## monoclinic HfZr₇Si₈ (Cm, monoclinic)
r2SCAN meta-GGA results
density: 6.157 g/cm³
mean distance to the nearest neighbour: 2.596 Å
lattice constant a: 10.60 Å
lattice constant b: 7.585 Å
lattice constant c: 6.986 Å
β of the conventional cell: 90.06 °

## rhombohedral BaSrCdHg₃ (R3m, rhombohedral)
r2SCAN meta-GGA results
density: 8.975 g/cm³
mean distance to the nearest neighbour: 3.244 Å
lattice constant a: 6.374 Å
lattice constant c: 14.81 Å
mean distance from Hg to its 6 nearest neighbours: 3.151 Å
mean distance from Cd to its 6 nearest neighbours: 3.079 Å

## Ta2Nb2Ru5Co (Cm)
r2SCAN meta-GGA results
density: 12.29 g/cm³
mean distance to the nearest neighbour: 2.604 Å
lattice constant a: 14.22 Å
lattice constant b: 4.202 Å
lattice constant c: 5.360 Å
β of the conventional cell: 110.2 °

## orthorhombic Fe₆GaGe (Amm2, orthorhombic)
GGA-PBEsol results
density: 8.494 g/cm³
mean distance to the nearest neighbour: 2.486 Å
mean distance from Ge to its 12 nearest neighbours: 2.560 Å
mean distance from Ga to its 12 nearest neighbours: 2.561 Å